## bare Ir(111) slab, Sn atom (in C6H18N3Sn; bonded to 3 N, and to Ir of the surface) of reacted Sn(NMe2)4 (split into C6H18N3Sn (on Ir) and C2H6N (on Ir)), θ = 0.98 nm⁻²
PBEsol ΔSCF on r2SCAN+rVV10 geometries results
remark: its lab check passed, but had no case like this; its calibration, in a metal, may not carry over; other products may be lower
core-level Sn 3d5/2 binding energy (from the Fermi level, calibrated to one measured line): 485.63 eV

## OH- and H-passivated Si(100)-2×1 (one of each per dimer, OH lining one side of the row and H the other), Sn atom (in C6H19N3Sn; bonded to 3 N, and to Si of the surface) of reacted Sn(NMe2)4 (split into C6H19N3Sn (with H from the slab, on Si) and C2H6N (on Si)), θ = 0.85 nm⁻²
r2SCAN ΔSCF on r2SCAN+rVV10 geometries results
remark: its lab check passed, but had no case like this; its calibration, in a metal, may not carry over; other products may be lower
core-level Sn 3d5/2 binding energy (from the vacuum level of the adsorbate-free surface, calibrated to one measured line): 491.10 eV

## amorphous SiO2 with 4.1 OH per nm², Sn atom (in C4H12N2Sn; bonded to 2 N, and to 2 O of the surface) of the adsorbed product of the step O-H* + O-Sn(NMe2)3* → (O)2Sn(NMe2)2* + HNMe2 (earlier: Sn(NMe2)4 binds at O-H and loses NMe2 as HNMe2), coverage 0.69 per nm²
PBEsol ΔSCF on r2SCAN+rVV10 geometries results
remark: its lab check passed, but had no case like this; one small patch, and a learned potential made the glass; the surface is metastable, as it has a lower form; its calibration, in a metal, may not carry over; the product may have lower forms
core-level Sn 3d5/2 binding energy (from the vacuum level of the adsorbate-free surface, calibrated to one measured line): 493.01 eV

## bare rutile SnO2(110)
r2SCAN ΔSCF on r2SCAN+rVV10 geometries results
remark: its lab check passed, but had no case like this; its calibration, in a metal, may not carry over
core-level Sn 3d5/2 binding energy (interior line, about 6 Å deep, from the vacuum level, calibrated to one measured line): 492.99 eV

## gaseous bis(bis(trimethylsilyl)amido)tin (Sn(hmds)2), Sn atom (bonded to 2 N), free molecule
PBEsol ΔSCF on r2SCAN+rVV10 geometries results
remark: its calibration, in a metal, may not carry over
core-level Sn 3d5/2 binding energy (from the vacuum level, calibrated to one measured line): 491.59 eV

## hydroxylated wurtzite ZnO(0001) surface with 5.6 OH per nm² in bridge sites, Sn atom (in C6H18N3Sn; bonded to 3 N, and to 2 O of the surface) of the adsorbed product of the step O-H* + Sn(NMe2)4 → O-Sn(NMe2)3* + HNMe2, θ = 0.92 nm⁻²
HSE06 ΔSCF on r2SCAN+rVV10 geometries results
remark: its lab check passed, but had no case like this; the slab has an unscreened polarization field; the slab's own field lowers the top's lines by roughly 0.2 eV against the substrate's; its calibration, in a metal, may not carry over; the product may have lower forms
core-level Sn 3d5/2 binding energy (from the vacuum level of the adsorbate-free surface, calibrated to one measured line): 489.30 eV

## amorphous Al2O3 on amorphous In3GaZn2O8, added Sn atom (bonded to 6 O at 2.03 to 2.12 Å; 6.6 Å into the amorphous In3GaZn2O8 from the interface) at Sn on In's site with added H (charge +2; 7.1 Å into the amorphous In3GaZn2O8 from the interface) in a stack
PBEsol ΔSCF on HSE06 geometries results
remark: atoms' shifts narrowly missed their lab check; one small model of the interface
core-level Sn 3d5/2 binding energy (from the valence band maximum of amorphous In3GaZn2O8, calibrated to one measured line): 485.38 eV

## bare Cu(111) slab, Sn atom (in ClSn; bonded to Cl, and to 3 Cu of the surface) of reacted SnCl4 (split into Cl2Sn (on Cu) and 2 × Cl (on Cu)), θ = 1.14 nm⁻²
PBEsol ΔSCF on r2SCAN+rVV10 geometries results
remark: its lab check passed, but had no case like this; its calibration, in a metal, may not carry over; other products may be lower
core-level Sn 3d5/2 binding energy (from the Fermi level, calibrated to one measured line): 485.59 eV

## bare Mo(110) slab, Sn atom (in C4H12N2Sn; bonded to 2 N, and to 4 Mo of the surface) of reacted Sn(NMe2)4 (split into C4H12N2Sn (on Mo) and 2 × C2H6N (on Mo)), θ = 0.89 nm⁻²
PBEsol ΔSCF on r2SCAN+rVV10 geometries results
remark: its lab check passed, but had no case like this; its calibration, in a metal, may not carry over; other products may be lower
core-level Sn 3d5/2 binding energy (from the Fermi level, calibrated to one measured line): 485.12 eV

## TiN(100) (clean surface), Sn atom (in C6H18N3Sn; bonded to 3 N, and to Ti of the surface) of reacted Sn(NMe2)4 (split into C6H18N3Sn (on Ti) and C2H6N (on Ti)), θ = 0.86 nm⁻²
PBEsol ΔSCF on r2SCAN+rVV10 geometries results
remark: its lab check passed, but had no case like this; its calibration, in a metal, may not carry over; other products may be lower
core-level Sn 3d5/2 binding energy (from the Fermi level, calibrated to one measured line): 486.03 eV

## gaseous tris(dimethylamido)(methyl)tin (SnMe(NMe2)3), Sn atom (bonded to 3 N and C), free molecule
RPBE ΔSCF on r2SCAN+rVV10 geometries results
remark: its calibration, in a metal, may not carry over
core-level Sn 3d5/2 binding energy (from the vacuum level, calibrated to one measured line): 491.32 eV

## bare W(110), Sn atom (in C4H12N2Sn; bonded to 2 N, and to 4 W of the surface) of reacted Sn(NMe2)4 (split into C4H12N2Sn (on W) and 2 × C2H6N (on W)), coverage 0.88 per nm²
RPBE ΔSCF on r2SCAN+rVV10 geometries results
remark: its lab check passed, but had no case like this; its calibration, in a metal, may not carry over; other products may be lower
core-level Sn 3d5/2 binding energy (from the Fermi level, calibrated to one measured line): 485.19 eV

## bare (010) surface of NiSi (space group Pnma, b < a and b < c), Sn atom (in Cl2Sn; bonded to 2 Cl, and to Si of the surface) of reacted SnCl4 (split into Cl2Sn (on Ni and Si) and 2 × Cl (on Si)), θ = 0.89 nm⁻²
PBEsol ΔSCF on r2SCAN+rVV10 geometries results
remark: its lab check passed, but had no case like this; the thin slab distorts; the surface is metastable, as it has a lower form; its calibration, in a metal, may not carry over; other products may be lower
core-level Sn 3d5/2 binding energy (from the Fermi level, calibrated to one measured line): 485.58 eV

## all-amorphous SiO<sub>2</sub>-on-InGaZnO<sub>4</sub> stack, added Sn atom (bonded to 4 O at 1.92 to 1.98 Å; 2.4 Å into the amorphous InGaZnO4 from the interface) at Sn on Ga's site with added H (charge +2; 3.1 Å into the amorphous InGaZnO4 from the interface) in a stack
PBEsol ΔSCF on HSE06 geometries results
remark: atoms' shifts narrowly missed their lab check; one small model of the interface
core-level Sn 3d5/2 binding energy (from the valence band maximum of amorphous InGaZnO4, calibrated to one measured line): 485.81 eV

## gaseous tetrakis(ethylmethylamido)tin (Sn(NEtMe)4), Sn atom (bonded to 4 N), free molecule
HSE06 ΔSCF on r2SCAN+rVV10 geometries results
remark: its calibration, in a metal, may not carry over
core-level Sn 3d5/2 binding energy (from the vacuum level, calibrated to one measured line): 491.49 eV

## bare Ru(0001) slab, Sn atom (bonded to 3 Ru of the surface) of reacted SnCl4 (split into Sn (on Ru) and 4 × Cl (on Ru)), θ = 0.99 nm⁻²
RPBE ΔSCF on r2SCAN+rVV10 geometries results
remark: its lab check passed, but had no case like this; its calibration, in a metal, may not carry over; other products may be lower
core-level Sn 3d5/2 binding energy (from the Fermi level, calibrated to one measured line): 484.52 eV